Computed values

Q: What does HSE06 on r2SCAN geometries give for an O atom (bonded to 1 In, 1 Ga and 1 Zn; 3.63 Å from the defect) at an O vacancy holding one H (charge -1; as H on metal; the missing O was bonded to 2 In, 1 Ga and 1 Zn; nearest metals Zn at 1.8 Å, In at 1.8 Å, Ga at 1.9 Å, In at 2.7 Å and Ga at 3.3 Å) in InGaZnO4 (amorphous, quench rate = 270 K/ps) (remark: such values missed their lab check; a learned potential made the glass; it may ionize in a larger cell; metals trap two of the electrons, and in HSE06 such forms are almost never as stable as charge +1; includes a lasting rearrangement of the glass)?
A: The quadrupole coupling C_Q of ¹⁷O is 4.78 MHz.